Simulation summary

[SevenNet-l3i5 (machine-learned potential)] SrPb3Cu2O4F4 in Amm2: polycrystalline transverse sound velocity = 1.936 km/s, Debye temperature derived from elastic moduli = 259.0 K
[SevenNet-0 (machine-learned potential)] Al4Mn8TiTa3 in Pm-3m, cubic: polycrystalline transverse sound velocity = 2.927 km/s, Debye temperature derived from elastic moduli = 411.5 K
[GGA-PBEsol] Ga4Cr2Sc in I4/mmm, tetragonal: polycrystalline transverse sound velocity = 3.436 km/s, Debye temperature derived from elastic moduli = 468.3 K
[PET-MAD-S 1.6 (machine-learned potential)] Hf2V3W4 in Immm: polycrystalline transverse sound velocity = 2.167 km/s, Debye temperature derived from elastic moduli = 285.6 K
[EAM (force field)] AlAgCu2Ni in Pm, monoclinic: polycrystalline transverse sound velocity = 2.008 km/s, Debye temperature derived from elastic moduli = 280.0 K
[SevenNet-0 (machine-learned potential)] ordered Sr2.5Ca0.5Sn5 in Amm2, orthorhombic: polycrystalline transverse sound velocity = 1.171 km/s, Debye temperature derived from elastic moduli = 124.5 K
[r²SCAN] Mg2Zn3S2O3 in P1: polycrystalline transverse sound velocity = 2.987 km/s, Debye temperature derived from elastic moduli = 407.2 K
[SevenNet-0 (machine-learned potential)] TaV3Pt4 in Fmm2: polycrystalline transverse sound velocity = 1.371 km/s, Debye temperature derived from elastic moduli = 187.8 K
[GGA-PBEsol] ZnCd2MgS3Te in Pm, monoclinic: polycrystalline transverse sound velocity = 2.014 km/s, Debye temperature derived from elastic moduli = 231.2 K, directionally averaged hole effective mass (harmonic mean) = 0.313 mₑ
[PET-OMat-S (machine-learned potential)] AlAu2Ag4Cu2 in Cm, monoclinic: polycrystalline transverse sound velocity = 1.427 km/s, Debye temperature derived from elastic moduli = 190.1 K
[MACE-MPA-0 (machine-learned potential)] MgScTi4Co6 in I4/mmm: polycrystalline transverse sound velocity = 3.093 km/s, Debye temperature derived from elastic moduli = 431.0 K
[r²SCAN] PdCo2Se4 in C2/m, monoclinic: polycrystalline transverse sound velocity = 2.225 km/s, Debye temperature derived from elastic moduli = 284.8 K
[GGA-PBEsol] LaYIrGa in Amm2: polycrystalline transverse sound velocity = 1.596 km/s, Debye temperature derived from elastic moduli = 187.6 K
[GGA-PBEsol] Co3Fe2Mn2 in I4/mmm, tetragonal: polycrystalline transverse sound velocity = 3.270 km/s, Debye temperature derived from elastic moduli = 493.6 K
[MACE-MPA-0 (machine-learned potential)] Zr6C4NO in C2/m, monoclinic: polycrystalline transverse sound velocity = 4.905 km/s, Debye temperature derived from elastic moduli = 690.5 K
[PET-OMat-S (machine-learned potential)] CuPtCeLaMg4 in Amm2, orthorhombic: polycrystalline transverse sound velocity = 2.173 km/s, Debye temperature derived from elastic moduli = 253.6 K